First-principles data

## N in place of one Ta atom 0.6 Å below the N-terminated ε-TaN(10-11) surface, N moves off-site on relaxation
rev-vdW-DF2 results
remark: this method missed its lab check on pure metals; metastable, as the impurity lies over 1 eV lower away from the site; reference state: metastable, as a structure with a displaced host atom lies over 1 eV lower
segregation energy (from the like site 3.7 Å deep, negative if this site is favored): -3.83 eV

## Rh(O2CH)2⁻ formation through loss of neutral O2CH in DEA to gaseous Rh(O2CH)3
r2SCAN-D4//ωB97X-D3(BJ) results
remark: not checked against measurements
thermochemical threshold energy at 0 K: 1.27 eV

## amorphous Al2O3 with 7.2 OH per nm², Mo(CO)6 adsorbed on a full inhibitor layer of butylamine (bound by BuNH2 + OH* → C4H10N* + H2O; 3.6 per nm²), less one molecule per cell,, 1.11 nm² cell
transition-state theory on r2SCAN+rVV10 results
remark: not checked against measurements; one patch of a glass that a learned potential made; the slab has a lower form; with estimated vibrations
Arrhenius activation energy of molecular desorption (250 °C): 0.55 eV
log10 of the prefactor of molecular desorption in s⁻¹ (250 °C): 16.4
log10 of the rate constant of molecular desorption in s⁻¹ (150 °C): 9.8
log10 of the rate constant of molecular desorption in s⁻¹ (250 °C): 11.1
log10 of the rate constant of molecular desorption in s⁻¹ (350 °C): 11.9

## amorphous phase of In-Ga-Zn-O with 1:1:4 cation stoichiometry, O atom (bonded to 1 In and 3 Zn; 2.67 Å from the defect) at an O vacancy (charge +2; the missing O was bonded to 4 Zn; nearest metals Zn at 2.0 Å, Zn at 2.1 Å, Zn at 2.2 Å, Zn at 2.8 Å and Zn at 3.3 Å)
r²SCAN results
remark: such values missed their lab check; a learned potential made the glass
quadrupole coupling C_Q of ¹⁷O: -1.41 MHz
field-gradient asymmetry η: 0.81

## AlH2(1,1,1,5,5,5-hexafluoro-2,4-pentanedionate) on the Ru(0001) surface, hfac: hexafluoroacetylacetonate
detailed balance with unit sticking on rev-vdW-DF2 results
remark: this method missed its lab check on binding energies; some starts fell apart, so it may be short-lived
log10 of the desorption rate constant in s⁻¹ (200 °C): -21.0
log10 of the desorption rate constant in s⁻¹ (300 °C): -14.0
log10 of the desorption rate constant in s⁻¹ (400 °C): -9.1

## epitaxial Al strained to the in-plane lattice of Ir(111)
GGA-PBEsol results
remark: the same calculation in r2SCAN+rVV10 missed its lab check on wetting
energy per atom to add monolayer 1 from the unstrained bulk metal (negative if it wets): -0.99 eV
energy per atom to add monolayer 2 from the unstrained bulk metal: -0.19 eV
energy per atom to add monolayer 3 from the unstrained bulk metal: 0.12 eV
change in surface energy from the first monolayer, against the bulk metal: -2.50 J/m²
binding energy per atom of the first monolayer against free atoms (positive if bound): 4.80 eV
energy per atom to bury the first monolayer under the substrate's top layer: -0.64 eV

## fcc Cu(111)/bcc Mo(110)/fcc Cu(111) trilayer with a spacer 2 atomic planes thick, bottom-up layer order, 10:8:10 surface meshes in the common cell, largest strain 1.1%, in-plane misorientation of close-packed rows 6° between layers 1 and 2 and 6° between layers 2 and 3, twinned electrodes
GGA-PBEsol results
remark: the same calculation in r2SCAN missed its lab check; an idealized interface
work of adhesion (between the Mo and the upper Cu): 3.72 J/m²

## W_Ti defect 0.2 Å beneath the Si/Ti-terminated (0001) surface of Ti5Si3
rev-vdW-DF2 results
remark: this method missed its lab check on pure metals
substitution energy (W taken from solid W, Ti returned to solid Ti): 0.99 eV
segregation energy (from the like site 5.1 Å deep, negative if this site is favored): -0.04 eV

## Y–Au pair (neutral atoms, isolated), lowest-lying state found, classical elastic scattering, repulsive part of the interaction, vs. relative kinetic energy
scalar-relativistic r2SCAN results
remark: not checked against measurements
momentum-transfer cross section (at 100 eV): 5.14 Å²
momentum-transfer cross section (at 300 eV): 3.38 Å²
momentum-transfer cross section (at 1000 eV): 1.98 Å²
momentum-transfer cross section (at 3000 eV): 1.09 Å²

## electron-impact ion-pair formation from gas-phase WO2I2 giving WO2I⁺ and I⁻
ωB97M-V//ωB97X-D3(BJ) results
remark: not checked against measurements
thermochemical threshold energy at 0 K: 9.36 eV

## α-cristobalite SiO2(101) surface with 4.9 single silanol groups per nm², C atom (in C6H14O3V; bonded to H, O and 2 C; one of 2 alike) of the adsorbed product of the step O-H* + VO(OiPr)3 → O-VO(OiPr)2* + iPrOH, surface concentration Γ = 0.61 nm⁻²
r2SCAN ΔSCF on r2SCAN+rVV10 geometries results
remark: its lab check passed, but had no case like this; the product may have lower forms
core-level C 1s binding energy (from the vacuum level of the adsorbate-free surface, calibrated to one measured line): 292.18 eV

## low-density non-crystalline InGaZnO4 (mass density 5.24 g/cm³), O atom (bonded to 1 In, 1 Ga and 2 Zn; 2.61 Å from the defect) at an O vacancy holding one H (charge -1; as H on metal; the missing O was bonded to 2 Ga and 1 Zn; nearest metals Ga at 1.4 Å, Ga at 1.4 Å, Zn at 1.9 Å, Ga at 3.8 Å and In at 3.8 Å)
r²SCAN results
remark: such values missed their lab check; a learned potential made the glass; metals trap two of the electrons, and in HSE06 such forms are almost never as stable as charge +1
quadrupole coupling C_Q of ¹⁷O: 2.44 MHz
field-gradient asymmetry η: 0.29